Computed values

Q: What does PBEsol give for Te substituting for Cl (site 1 of 2) in Zr6NiCl15 (Im-3m) (1 in 30)?
A: The substitution energy is 1.99 eV.

Task: estimate the LDA result for Ge at the As position (GeAs) in rock-salt AsIn (Fm3̄m, cubic) (substituted fraction x = 1/16).
Answer: substitution energy 0.60 eV

Task: estimate the rev-vdW-DF2 result for Al at the Mg position (AlMg) (next to 4 Ir and 10 Mg) in AgIr₂Mg₆ (P3̄m1, trigonal) (substituted fraction x = 1/24) (remark: doubtful: it includes the strain energy of another functional's geometry).
Answer: substitution energy -0.17 eV

Task: estimate the r2SCAN result for Ni substituting for Si in beta-ZrSi (Cmcm) (1 in 12).
Answer: substitution energy 0.69 eV

Task: estimate the PET-MAD-S 1.6 (machine-learned potential) result for Y at the Au position (YAu) in δ-AuSn (P6₃/mmc, hexagonal) (substituted fraction x = 1/16).
Answer: substitution energy -0.36 eV

Q: What does rVV10 give for Sb at the Se position (SbSe) (site 4 of 8) in Hf₂Se₈TiZr (P1, triclinic) (substituted fraction x = 1/16) (remark: doubtful: it relaxed to a cell whose proportions differ from the given one's by over 8%)?
A: The substitution energy is 2.28 eV.

Q: What does PBEsol give for Al at the Ge position (AlGe) (site 3 of 7) in Ge₇Si₂Sn₃ (Cm, monoclinic) (substituted fraction x = 1/21)?
A: The substitution energy is 0.25 eV.

Task: estimate the HSE06 result for C at the O position (CO) in BiLa₃O (R3̄m, rhombohedral) (substituted fraction x = 1/7) (remark: doubtful: it includes the strain energy of another functional's geometry).
Answer: substitution energy 4.55 eV

Q: What does PBEsol give for Re at the Sr position (ReSr) in cubic O₃SrTi (substituted fraction x = 1/8) (remark: doubtful: the cell's symmetry or starting geometry may have kept it from a lower structure)?
A: The substitution energy is 11.42 eV.

Task: estimate the r2SCAN result for Pb at the La position (PbLa) (site 2 of 2) in α-La₂O₉W₂ (substituted fraction x = 1/4).
Answer: substitution energy 8.44 eV

Task: estimate the r2SCAN result for Pt substituting for Cu in Ca3Cu2 (P4/mbm) (1 in 12).
Answer: substitution energy -2.23 eV

Task: estimate the PET-OMat-S (machine-learned potential) result for K substituting for Ca in CaAl2S4 (I422) (1 in 4).
Answer: substitution energy 1.92 eV

Q: What does MS-PBEl give for Ga at the Al position (GaAl) in AlCoHfRu (F4̄3m, cubic) (substituted fraction x = 1/8) (remark: doubtful: it includes the strain energy of another functional's geometry)?
A: The substitution energy is 0.48 eV.

Task: estimate the r2SCAN+SOC result for Si substituting for As (site 2 of 2) in In6PAs2Sb3 (P3m1) (1 in 6) (remark: doubtful: it includes the strain energy of another functional's geometry).
Answer: substitution energy 1.48 eV

Q: What does PBEsol give for Al at the Sc position (AlSc) (4-fold site) in AgSc₅Se₈ (I4̄m2, tetragonal) (substituted fraction x = 1/10)?
A: The substitution energy is 1.64 eV.

Task: estimate the optB88-vdW result for Sb at the Te position (SbTe) (next to 1 Ti and 2 Zr) in HfTe₈TiZr₂ (P2/m, monoclinic) (substituted fraction x = 1/16) (remark: doubtful: it includes the strain energy of another functional's geometry).
Answer: substitution energy 1.23 eV

Task: estimate the r2SCAN+D3(BJ) result for Al at the Sn position (AlSn) in ordered Sn₀.₅Si₀.₅C (R3m, rhombohedral) (substituted fraction x = 1/7) (remark: doubtful: it includes the strain energy of another functional's geometry).
Answer: substitution energy -1.87 eV

Task: estimate the MS-PBEl result for Pb at the Ag position (PbAg) in AgAlSe₂ (P4̄m2, tetragonal) (substituted fraction x = 1/8) (remark: doubtful: it includes the strain energy of another functional's geometry).
Answer: substitution energy 1.64 eV

Task: estimate the HSE06 result for O at the S position (OS) (6-fold site) in BaHfS₃ (Cmmm, orthorhombic) (substituted fraction x = 1/18).
Answer: substitution energy -2.50 eV

Task: estimate the PBEsol result for Ti at the Hf position (TiHf) in HfMn (Fd3̄m, cubic) (substituted fraction x = 1/12) (remark: doubtful).
Answer: substitution energy 0.01 eV

Q: What does TM give for Si at the Al position (SiAl) (next to 1 As and 3 P) in Al₃AsB₂P₄ (Cm, monoclinic) (substituted fraction x = 1/21) (remark: doubtful: it includes the strain energy of another functional's geometry)?
A: The substitution energy is 1.03 eV.

Task: estimate the r2SCAN+D3(BJ) result for S at the O position (SO) (2-fold site) in Al₅N₃O₃ (Pmm2, orthorhombic) (substituted fraction x = 1/12).
Answer: substitution energy 3.20 eV

Q: What does PBEsol give for Pb at the Ag position (PbAg) in ordered Ag₂S₀.₅Se₀.₅ (P4mm, tetragonal) (substituted fraction x = 1/16)?
A: The substitution energy is 0.35 eV.

Q: What does PBEsol give for Ga at the Au position (GaAu) in AuPt₆Sn (P4/mmm, tetragonal) (substituted fraction x = 1/4)?
A: The substitution energy is -2.04 eV.

Task: estimate the LDA result for Sb at the Si position (SbSi) in Ag₂In₂S₆Si (Cc, monoclinic) (substituted fraction x = 1/4) (remark: doubtful: it includes the strain energy of another functional's geometry).
Answer: substitution energy 3.19 eV

Q: What does r2SCAN+SOC give for As at the Sn position (AsSn) (site 5 of 6) in Ge₃SiSn₃ (Cm, monoclinic) (substituted fraction x = 1/18) (remark: doubtful: it includes the strain energy of another functional's geometry)?
A: The substitution energy is 0.55 eV.

Q: What does HSE06+D3(BJ) give for Br at the Te position (BrTe) (site 3 of 3) in ordered PtSe₁.₄Te₀.₆ (P1, triclinic) (substituted fraction x = 1/6) (remark: doubtful: it includes the strain energy of another functional's geometry)?
A: The substitution energy is 0.87 eV.

Task: estimate the PET-OMat-S (machine-learned potential) result for In at the Ge position (InGe) (5-fold site) in Ge₃Pt₄TaY₂ (C222, orthorhombic) (substituted fraction x = 1/9).
Answer: substitution energy 0.93 eV

Q: What does PBEsol give for S at the Se position (SSe) (site 1 of 2) in SbSc₃Se₂ (C2/c, monoclinic) (substituted fraction x = 1/12)?
A: The substitution energy is -0.59 eV.

Task: estimate the r2SCAN+rVV10 result for P at the N position (PN) (site 2 of 4) in N₂ScY (P2/m, monoclinic) (substituted fraction x = 1/12).
Answer: substitution energy 2.57 eV

Task: estimate the PBEsol result for In at the Mg position (InMg) in Cu₂Ga₂MgSr (C2/m, monoclinic) (substituted fraction x = 1/4).
Answer: substitution energy 0.49 eV

Q: What does r2SCAN give for Ge substituting for P (next to 2 Nb and 4 Ta) in TaNbAsP (P1) (1 in 12)?
A: The substitution energy is 1.79 eV.